Simulation summary

## TiRuRhIn [P4/nmm]
linear response in r2SCAN results
electron-phonon coupling constant λ (r2SCAN): 0.05

## Pd₃ZnIn₂ [P4/mmm]
r2SCAN, for the best-conducting or the mean polarisation results
remark: above a zero of ε1 at 2.39 eV that is too damped to count
lowest plasmon energy ħω_p (highest-conductivity or averaged polarization): 12.05 eV

## cubic pyrochlore Sc₂Ge₂O₇
DFT (r2SCAN) results
density: 5.20 g/cm3
formation energy ΔEcp relative to the most competing phases: -8 meV/atom
cohesive energy: 6.02 eV per atom

## Na₂MgNiAs₂ [P4/nmm]
DFT (r2SCAN) results
E_f: -0.59 eV per atom

## HgAsO₃ [P3̄1m]
DFT (r2SCAN) results
ion-clamped dielectric constant: 4.18

## Tl₃AlF₆ [Fm3̄m]
HSE06, of the electrons alone, at long wavelengths results
optical birefringence: 0.000
n: 1.700

## BeB2Se4 [Pc]
hybrid DFT (HSE06) results
calculated minimum direct energy gap: 3.15 eV

## CuAlI4 [I-4], temperature: 300, bands: hse06, carriers: holes, doping: 19
perturbation theory (r2SCAN) results
electronic dielectric constant supplied to AMSET: 4.3

## W3Al10Si2 [Cm]
DFT-PBE results
volume per atom: 15.7 Å3/atom

## CsNaLi₃Cl₅ [Pm]
r2SCAN, of the electrons alone, at long wavelengths results
n: 1.562
optical birefringence: 0.017

## Ta₂O₃Cl₄ [Pnma]
DD-r2SCANH with spin-orbit coupling results
DD-r²SCANH Eg(min. direct) − Eg(fundamental): 0.06 eV

## GaSi₆SCl [P3m1], temperature: 300, bands: hse06, carriers: electrons, doping: 19
r2SCAN's bands fitted to HSE06's (with spin-orbit coupling) results
HSE06+SOC band gap of the bands used: 1.59 eV

## zinc-blende BeSe [F-43m]
DFT (r2SCAN) results
E_f: -0.94 eV per atom

## Ca₂MgPt₂ [Immm]
DFT (r2SCAN) results
calculated energy gap: 0.00 eV

## Li4Zn5Si3 [Pmm2]
r2SCAN+rVV10 results
E_f: -0.12 eV per atom

## LiGeAsTe₃ [P3m1]
r2SCAN+rVV10 results
magnetic moment: 0.00 μB per atom